DFT results

Compound  Symmetry  System  Theory  Remark  Result
Co$_{4}$Pd$_{4}$PtCu$_{4}$  I4/m  -  PET-OMat-S (machine-learned potential)  -  formation energy 0.04 eV/atom
C$_{6}$H$_{3}$I$_{2}$NSe$_{3}$  P$\bar{1}$  -  optB88-vdW  doubtful: it includes the strain energy of another functional's geometry  formation energy 0.21 eV/atom
arsenic dioxide  Pmna  at a pressure of 6 GPa  r2SCAN-L  -  density of states within about 0.4 eV of the Fermi level 0.018 states/eV per atom
Zn$_{2}$MoO$_{4}$  C2/c  -  DFT (PBEsol)  -  hole mass (harmonic mean over directions) 0.306 m_e
C14H4S12  P21  -  r2SCAN+D4  -  hole mass (harmonic mean over directions) 1.208 m_e
HfRuGa2  Cmcm  -  PBEsol+DMFT  -  largest lasting moment of a d shell in the paramagnet 0.100 μB; largest instantaneous moment of a d shell 1.470 μB; mass enhancement of the quasiparticles 1.077
LuTaN2O  P4mm  at 10 GPa  HSE12s+SOC  -  electron effective mass 0.24 m_e
TlC$_{4}$O$_{2}$F$_{2}$  P$\bar{1}$  [010] axis strained uniaxially by +0.75%  DFT (PBEsol)  -  electron effective mass 1.47 m_e
Pb$_{3}$SnMgTe$_{5}$  R3m  -  N12-SX  -  calculated band gap 0.88 eV
AuSnSb  F-43m  -  r2SCAN meta-GGA  -  formation energy 0.03 eV/atom
Mg$_{2}$CdSn$_{2}$S$_{5}$  R3m  -  GW (G₀W₀@HSE06)  -  calculated band gap 1.03 eV
Nb$_{6}$Cr$_{5}$Ni  Immm  -  r2SCAN+SOC  -  density of states within about 0.4 eV of the Fermi level 0.905 states/eV per atom
AgCu$_{8}$  R$\bar{3}$  -  DFT (PBEsol)  doubtful  density of states within about 0.2 eV of the Fermi level 0.299 states/eV per atom
CeRu2As2  I4/mmm  -1% biaxial strain in the (001) plane  DFT-LDA  -  calculated band gap 0.00 eV
Te$_{2}$Se  P6$_{3}$mc  relaxed from P63mc  r2SCAN+D3(BJ)  -  formation energy 0.04 eV/atom
LaPdCuCd  R3m  -  r2SCAN+SOC  -  density of states within about 0.2 eV of the Fermi level 0.531 states/eV per atom; mean Fermi velocity 5.276 10⁵ m/s